Crystal, Space group, System, Theory, Result
tetragonal In-Al compound InAl8, I4/mmm, "(1 0 0) face, 13.2 Å slab", MS1, density of states within about 0.2 eV of the Fermi level 0.389 states/eV per atom
Sc-Ru-Ni-Sn compound Sc3Ru2NiSn3, -, "(10-10) thin film, ~13 Å thick, indexed on the ordered crystal's axes", MGGAC, density of states within about 0.2 eV of the Fermi level 0.779 states/eV per atom
CoPt, -, "(001) film, about 7 Å thick, with Ni for the outermost Pt", HSE, density of states within about 0.2 eV of the Fermi level 0.293 states/eV per atom; spin polarisation near the Fermi level -31.71 %; largest spin moment on one atom 2.219 μB
Ti2MoGa2, P4/mbm, "(100) surface, 13.5 Å film", r²SCAN, density of states within about 0.2 eV of the Fermi level 0.860 states/eV per atom
rhombohedral CaSSeY, R3m, -, TM, density of states within about 0.2 eV of the Fermi level 0.356 states/eV per atom; mean Fermi velocity 6.155 10⁵ m/s
tetragonal Ta-Nb compound TaNb7, I4/mmm, "(1 0 0) face, 9.2 Å slab", HSE, density of states within about 0.2 eV of the Fermi level 1.078 states/eV per atom
tetragonal Ir-Pt compound Ir3Pt, I4/mmm, -, HSE, density of states within about 0.2 eV of the Fermi level 0.790 states/eV per atom; mean Fermi velocity 5.995 10⁵ m/s
tetragonal Ta-W-Mo compound TaW2Mo4, I4mm, -, r²SCAN, density of states within about 0.2 eV of the Fermi level 0.358 states/eV per atom